r²SCAN+rVV10 predicts that tetrakis(tert-butoxo)hafnium adsorbed on a full inhibitor layer of aniline (bound by aniline → C6H6N* + ½ H2; 1.9 per nm²) on bare Ru(0001) surface (surface cell area 1.57 nm²) (remark: not checked against measurements) has an energy of molecular adsorption, with negative values meaning bound of -1.32 eV.
transition-state theory on optB88-vdW//r²SCAN+rVV10 predicts that the reaction O-H* + Hf(MeCp)2Me(OMe) → O-Hf(MeCp)2Me* + MeOH (Hf(MeCp)2Me(OMe) = methoxo(methyl)bis(methylcyclopentadienyl)hafnium) at a full inhibitor layer of trimethoxy(propyl)silane (bound by Si(nPr)(OMe)3 + H* → SiC5H13O2* + CH4O; 2.5 per nm²) on amorphous HfO2 film surface with an areal OH density of 6.7/nm² (lateral cell area 1.19 nm², under 10 Pa of gas) (remark: not checked against measurements; a structure isn't fully relaxed; from a constrained structure, not a true saddle; one patch of a glass that a learned potential made; with estimated vibrations) has a log10 of the forward rate constant from the adsorbed state (s⁻¹) at 250 °C of -36.0.
ωB97M-V/SMD//B3LYP-D4 predicts that the aqueous cleavage of the Si-N bond of Si(OH)3-N(SiH3)2 (a cluster model of silicon nitride) by H2F3⁻ (3 further explicit waters, etchant at 1 mol/L, associative path) (remark: this method missed its lab check) has a ΔE_elec of the product complex vs. separated reactants of -92.2 kJ/mol.
LAK on r²SCAN geometries gives a Ga atom (bonded to 4 O; 2.68 Å from the defect) at an O vacancy holding two H (charge 0; as two H on metals; the missing O was bonded to 3 Ga; nearest metals Ga at 1.6 Å, Ga at 1.8 Å, Ga at 2.7 Å, Ga at 2.8 Å and Ga at 3.4 Å) in glassy Ga2O3 (remark: such values missed their lab check; a learned potential made the glass; the sign means little, as η is near 1) a ⁷¹Ga NMR quadrupolar coupling parameter C_Q of 5.6 MHz.
rev-vdW-DF2 gives adsorbed SiH3F on the Si-terminated (011) surface of MnP-type RhSi (axis convention b < a < c) (remark: some starts fell apart, so it may be short-lived) a shortest Si-Rh distance (adsorbate Si, surface Rh) of 2.31 angstrom, a shortest silicon-silicon bond from adsorbate to surface of 2.58 angstrom, a shortest H-Si distance (adsorbate H, surface Si) of 1.68 angstrom, a shortest H-Rh distance (adsorbate H, surface Rh) of 1.71 angstrom, an intramolecular F–Si bond length of the adsorbed species of 1.61 angstrom and a longest Si–H bond in the adsorbed species of 1.74 angstrom.
optB88-vdW//r²SCAN+rVV10 predicts that MoO2Br2 adsorbed on a full inhibitor layer of acetic acid (bound by AcOH → C2H3O2* + ½ H2; 5.6 per nm²) on bare TiN(100) (1.78 nm² cell) (remark: not checked against measurements; the adsorbed precursor is ionized, so this holds only at about one per cell) has an energy of molecular adsorption, with negative values meaning bound of -0.85 eV.
RPBE//rev-vdW-DF2 gives the reaction Ti(CH3)CpCl2* → TiCpCl2* + CH3* on Al-terminated Al3Ti(110) (remark: the barrier may be far too high, as the path may not begin at the reactant's lowest pose; only an estimate, as no saddle converged) an Ea from the adsorbed reactant of 0.37 eV.
hybrid DFT (HSE06) predicts that a Ge vacancy near the interface of pseudomorphic Si0.75Ge0.25 on Si(001) (0.7 Å into the Si0.75Ge0.25 from interface 1, at a site bonded to 4 Si) (remark: one site in one model; shallow levels aren't counted; the defect moves or rebonds away from this site; a nearby site is lower; a lower state of another sort isn't counted) has a preferred charge state in the p-type limit (Fermi level at the Si0.75Ge0.25 VBM) of 0.00 e and a thermodynamically stable charge state at EF = E_CBM in Si0.75Ge0.25 of -2 e.
r²SCAN-D4//ωB97X-D3(BJ) gives Cl⁻ production by DEA to gas-phase SiCl(SH) with Si(SH) as the neutral fragment (remark: not checked against measurements) a thermochemical threshold Eth(0 K) of 0.73 eV.
DD-PBE0 predicts that H interstitial in an amorphous In-Ga mixed oxide (In:Ga = 3:1 by moles of metal) (remark: a learned potential made the glass; not checked against measurements) has a standard deviation across samples of the (+1/-1) charge transition level, using the most stable site for each charge state (hydride only for charge -1) of 0.14 eV.
ωB97X-D3(BJ) gives the gas-phase reaction HfI4 + SiF(OH)(OSiH3)2 → Hf(OSiF(OSiH3)2)I3 + HI (second reactant: a molecular model of a silanol beside a fluoride; surface modeled: silica) (remark: another of the model's groups binds in the highest saddle, which may lie too low) an activation entropy ΔS‡ at 298 K and 1 bar for the singlet pathway from isolated reactants of -221.1 J/(mol K) and a zero-point energy correction to the activation enthalpy from separated reactants (singlet pathway) of -8.6 kJ/mol.
ωB97M-V//PBE0-D3(BJ) predicts that the gas-phase reaction SnH3(CF3) → SnH2 + CHF3 (remark: not checked against measurements) has a ΔH‡_298K for a single step of 240.3 kJ/mol, a single-step Gibbs free energy barrier at 298 K and 1 bar of 237 kJ/mol, a single-step Gibbs free energy barrier at 500 K and 1 bar of 235 kJ/mol and a single-step Gibbs free energy barrier at 700 K and 1 bar of 234 kJ/mol.
DFT (r2SCAN) gives the H interstitial near the interfaces of a Hf0.5Zr0.5O2/SiO2/Si(001) gate stack (6.5 Å into the Si from interface 1, the upper (001) face of Si against SiO2, bonded to 2 Si at charge +1, bonded to 1 Si at charge -1, Fermi level at the VBM of Si, against H2 molecules) (remark: one site in one model; not checked against measurements) a defect formation energy in charge state 0 of 1.62 eV and a defect formation energy in charge state -1 of 2.15 eV.
r²SCAN+rVV10 predicts that the band of the N-H stretch of hydrogen-bonded NH bonded to Hf and Si (one mode per cell) at the reacting site after the step N-H* + Hf(MeCp)2Me(OMe) → N-Hf(MeCp)2(OMe)* + CH4 on β-Si3N4(0001) with surface densities of 6.0 nm⁻² for NH2 and 6.0 nm⁻² for NH (1.5 nm² surface cell) (remark: such values missed their lab check in r2SCAN+rVV10; the product may have lower forms; rough for a hydrogen-bonded group) has a Morse-estimated fundamental ν01 of 3134 cm⁻¹.
DFT (r2SCAN) gives an O atom (bonded to 2 In and 2 Zn; 3.28 Å from the defect) at interstitial H (charge +1; as a hydroxyl; nearest metals Ga at 2.4 Å, Zn at 2.5 Å, Zn at 2.6 Å, In at 2.9 Å and Zn at 2.9 Å) in amorphous InGaZnO4 (cooled at 270 K/ps) (remark: not checked against measurements; a learned potential made the glass; includes a lasting rearrangement of the glass; without the cell's charged background, about 0.2 eV higher per unit of positive charge; with the core hole its sign may differ) an O 1s binding energy shift in the initial-state approximation, relative to the O mean in the pristine film of 0.43 eV and an initial-state O 1s core-level binding energy shift relative to the same atom in the defect-free structure of 0.21 eV.
B2GP-PLYP-D3(BJ)//ωB97X-D3(BJ) predicts that gaseous Mo(NH2)3⁻ (triplet, anion of: triamidomolybdenum) (remark: the singlet is spin-contaminated, so the true gap is probably about twice this; spin-contaminated) has a ΔE_elec(singlet − triplet) of 0.24 eV.